DFT results

an isolated pair of neutral Se and Au atoms (lowest electronic state found, classical scattering by the repulsive part of the potential, by centre-of-mass energy) was studied in scalar-relativistic MP2 (remark: not checked against measurements), where its transport cross section at 100 eV equals 4.84 Å², its transport cross section at 300 eV equals 3.21 Å², its transport cross section at 1000 eV equals 1.84 Å² and its transport cross section at 3000 eV equals 1.01 Å².

an isolated pair of neutral Cd and Hf atoms (lowest electronic state found, classical scattering by the repulsive part of the potential, by centre-of-mass energy) was studied in scalar-relativistic LDA (remark: not checked against measurements), where its transport cross section at 100 eV equals 5.22 Å², its transport cross section at 300 eV equals 3.37 Å², its transport cross section at 1000 eV equals 1.97 Å² and its transport cross section at 3000 eV equals 1.12 Å².

Within scalar-relativistic CCSD(T), the Cl–I pair (neutral atoms, isolated) (classical trajectories on the repulsive branch of the lowest potential curve found, at the stated c.m. energy) (remark: not checked against measurements) is found to have a transport cross section at 100 eV of 4.71 Å², a transport cross section at 300 eV of 2.81 Å² and a transport cross section at 1000 eV of 1.41 Å².

the Cs–Pb pair (neutral atoms, isolated) (classical trajectories on the repulsive branch of the lowest potential curve found, at the stated c.m. energy) was studied in scalar-relativistic ωB97M-V (remark: not checked against measurements), where its transport cross section at 100 eV equals 6.55 Å², its transport cross section at 300 eV equals 4.16 Å², its transport cross section at 1000 eV equals 2.39 Å² and its transport cross section at 3000 eV equals 1.33 Å².